Computed values

HSE06 run on monoclinic zirconium oxide, nearest-neighbor Ge_Zr–F_i pair (remark: Ge_Zr–F_i(+2) can rearrange into a lower defect; Ge_Zr–F_i can rearrange into a lower defect; the host may rearrange around Ge_Zr–F_i(+2)) finished: metastable E(2+/+) - E_VBM = 0.43 eV, metastable E_CBM - E(2+/+) = 4.78 eV
HSE06 run on HfO2 (hafnium dioxide) (Pca2_1), H_i defect finished: metastable E(+/0) - E_VBM = 5.48 eV, metastable E_CBM - E(+/0) = 0.60 eV, metastable E(0/-) - E_VBM = 2.63 eV, metastable E_CBM - E(0/-) = 3.45 eV